Simulation summary

[r²SCAN on HSE06 geometries] wurtzite GaN (space group P63mc), Al on Ga's site next to a vacancy of Ga, charge 0, spin 3/2, about Cs symmetry, nucleus: Ga with 4 N at 1.92 to 1.96 Å, 1.92 Å from the atom with the most spin, mean of 2 alike, the lower in isotropic coupling's size of 2 such: CQ(⁶⁹Ga) = 8.37 MHz, site spin magnetisation (Voronoi-cell integration) = -0.005 electrons
[r²SCAN on r²SCAN+rVV10 geometries] hydrogenated amorphous silicon (a-Si:H) containing 10% hydrogen (H₁₂Si₁₀₈ supercell), one NO molecule, lowest-energy site in one cell, centered 2.51 Å from the nearest atom of the pristine glass, shortest contact N–H 2.36 Å (remark: not checked against measurements; a learned potential made the glass; the search can miss sites where the gas takes an electron or reacts; for the intact gas, which may also react with the glass): incorporation energy E_inc (free-gas reference, negative means bound) = -0.05 eV
[HISS] monoclinic hafnium oxide, phosphorus-for-oxygen substitution (P_O), on O bonded to 3 Hf at 2.08 Å on average, magnetization 1 μB per cell at charge +6 and 0 μB per cell at charge +5, not the lowest-energy form at charge +5 (remark: it has rearranged away from the named sites; one charge is never the lowest (negative U); an unsure charge correction): mass-weighted structural difference ΔQ = (Σ mi ΔR_i²)^½ between charge states +6 and +5 = 6.33 amu^½ Å, max. atomic displacement, +6/+5 = 0.65 Å
[PBE0-D3(BJ)//ωB97X-D3(BJ)] gas-phase dissociative ionization e⁻ + CH2tBu → CH3C(CH)(CH3)2⁺ (rearranged) + H + 2 e⁻, parent molecule: neopentyl radical (remark: not checked against measurements): thermodynamic energy threshold E_thr at 0 K = 9.58 eV
[CCSD(T)//ωB97X-D3(BJ)] electron-attachment-induced dissociation of gaseous CuI into I⁻ and a neutral copper atom (remark: not checked against measurements): thermodynamic energy threshold E_thr at 0 K = -0.15 eV
[r2SCAN meta-GGA] rhombohedral PZT 50/50 (space group No. 160), interstitial tantalum atom (Taᵢ) (remark: the guest may have taken a host atom's site; this charge state isn't settled): tantalum Bader net charge at a total defect charge of +5 = 3.06 e, tantalum Bader net charge at a total defect charge of +4 = 3.05 e, tantalum Bader net charge at a total defect charge of +3 = 3.04 e
[harmonic transition-state theory on RPBE//rev-vdW-DF2] loss of one H atom from adsorbed HCN to the surface, forming CN* and H*, on Si-terminated TiSi₂ (C54) (111) (remark: the surface itself rearranges): log10 kb (s⁻¹ per site, unit coverages) at 300 °C = 6.0
[ωB97M-V/SMD//B3LYP-D4 with 12 explicit outer waters plus a DLPNO-CCSD(T) correction found without them] reaction of [Hg(NH₃)₅]²⁺ with NH₃ in water to give [Hg(NH₃)₆]²⁺ (remark: the same calculation in ωB97M-V/SMD missed its lab check; the method's mean absolute error on like measurements is 2.3 log units): log10 of the association constant at 25 °C = -3.3